First-principles data

the reaction Al(CH3)F2* → AlF2* + CH3* on Al-terminated NiAl(100) by RPBE//rev-vdW-DF2 => activation barrier from the adsorbed reactant 0.63 eV, energy of the transition state relative to the gas-phase reactant -1.21 eV
surface reaction cyclo[CH2CH2CH2CH2CH](ads) → cyclo[CH2CH2CH2CHCH](ads) + H(ads) on HfN(100) with mixed Hf/N termination by optB88-vdW//rev-vdW-DF2 (remark: the same calculation in rev-vdW-DF2 missed its lab check) => activation barrier from the adsorbed reactant 0.97 eV
elementary step CH3NCH* → CH3N* + CH* over Al/Cu-terminated CuAl2(101) (θ phase) by RPBE//rev-vdW-DF2 (remark: a lower path, on which other bonds change too, may exist) => activation barrier from the adsorbed reactant 1.68 eV
elementary step CHCCHCHCO* + * → CHCCHCHC* + O* on Ir(100) by rev-vdW-DF2 (remark: this method missed its lab check) => activation barrier from the adsorbed reactant 0.78 eV
dissociation of adsorbed SiCl4 into SiCl3* and Cl* on Si-terminated CoSi2(111) bearing 1.3 ⁱPr-amd per nm², 1.49 nm² cell, iPr-amd: N,N'-diisopropylacetamidinate by optB88-vdW//rev-vdW-DF2 (remark: the same calculation in rev-vdW-DF2 missed its lab check on clean surfaces' barriers; the saddle is mainly another motion than the bond's breaking) => activation barrier from the adsorbed reactant 0.99 eV, energy of the transition state relative to the gas-phase reactant 0.35 eV
the reaction SiH3N(CH3)2* → SiH2N(CH3)2* + H* on Si-terminated tetragonal WSi2(112) precovered with 6.4 Br per nm², 1.24 nm² cell by rev-vdW-DF2 (remark: this method missed its lab check on clean surfaces' barriers; the surface itself rearranges; the layer has a lower arrangement that the search missed; the layer rearranges into a higher form than its reference, and a lower one may exist; DFT didn't follow the whole path) => activation barrier from the adsorbed reactant 1.00 eV
reaction (CH3)2NNH2* → N(CH3)2* + NH2* on Rh(111) precovered with 1.9 (EtCp) per nm², 1.57 nm² cell by RPBE//rev-vdW-DF2 => activation barrier from the adsorbed reactant 0.30 eV
the reaction Ru(C2H5)Cp(CO)2* → Ru(cyclo[CCHCHCHCH])(C2H5)(CO)2* + H* on Ru(0001) precovered with 7.5 CO per nm², 1.59 nm² cell by optB88-vdW//rev-vdW-DF2 (remark: the same calculation in rev-vdW-DF2 missed its lab check on clean surfaces' barriers) => activation barrier from the adsorbed reactant 0.67 eV, energy of the transition state relative to the gas-phase reactant -1.62 eV, energy of the transition state less that on the clean surface, both relative to the gas 0.72 eV
the reaction Al(Me-amd)Cl* → AlCl* + Me-amd* on Al/Cu-terminated η2-CuAl(001) (axes b < c < a), Me-amd: N,N'-dimethylacetamidinate by optB88-vdW//rev-vdW-DF2 (remark: the same calculation in rev-vdW-DF2 missed its lab check; the saddle has no imaginary mode on a rigid slab) => activation barrier from the adsorbed reactant 1.00 eV
reaction MoH2Cp2* → MoHCp2* + H* on Mo(111) by RPBE//rev-vdW-DF2 (remark: an adsorbate's ring lies on the surface, and has nearly left its metal; it probably has a faster way to split) => activation barrier from the adsorbed reactant 0.01 eV
reaction PtCl2(CO)2* → PtCl2(CO)* + CO* on Si-terminated PtSi(011) (axes b < a < c) precovered with 2.5 H per nm², 1.58 nm² cell by r²SCAN+rVV10//rev-vdW-DF2 (remark: the same calculation in rev-vdW-DF2 missed its lab check on clean surfaces' barriers; a pose with a barely broken bond is lower; an adsorbed state may be short-lived; it may split as it lands; a lower path, on which other bonds change too, may exist) => activation barrier from the adsorbed reactant 0.37 eV
the reaction RuF3* → RuF2* + F* on Al/Ru-terminated RuAl(110) by optB88-vdW//rev-vdW-DF2 (remark: the same calculation in rev-vdW-DF2 missed its lab check; further bonds break past the saddle) => activation barrier from the adsorbed reactant 0.58 eV
the reaction Si2H6* → 2 SiH3* on Ru/Si-terminated CsCl-type RuSi(110) precovered with 3.1 PF3 per nm², 0.97 nm² cell by optB88-vdW//rev-vdW-DF2 (remark: the same calculation in rev-vdW-DF2 missed its lab check on clean surfaces' barriers; an adsorbate has partly split; it may split as it lands; the barrier may be too low, as DFT didn't follow the whole path) => activation barrier from the adsorbed reactant 0.95 eV
SiH2I2* dissociation to SiH2I* + I* over Si-precovered, Si-terminated TaSi2(10-12) (11.8 adatoms/nm²), 1.53 nm² cell by r²SCAN+rVV10//rev-vdW-DF2 (remark: the same calculation in rev-vdW-DF2 missed its lab check on clean surfaces' barriers) => activation barrier from the adsorbed reactant 0.38 eV, reverse activation barrier from the separately adsorbed products 1.81 eV, energy of the transition state relative to the gas-phase reactant -0.30 eV
reaction Zr(CH3CH(CH2)CH3)I3* → ZrI3* + CH3CH(CH2)CH3* on Al-terminated D023-ZrAl3(110) by rev-vdW-DF2 (remark: this method missed its lab check; close to its periodic image, so may depend on the cell's size) => activation barrier from the adsorbed reactant 0.63 eV
SiCl2N(C(CH3)(NCH(CH3)2))(CH(CH3)2)* → SiClN(C(CH3)(NCH(CH3)2))(CH(CH3)2)* + Cl* on Ni/Si-terminated NiSi(010) (axes b < a < c) by r²SCAN+rVV10//rev-vdW-DF2 (remark: the same calculation in rev-vdW-DF2 missed its lab check) => activation barrier from the adsorbed reactant 0.22 eV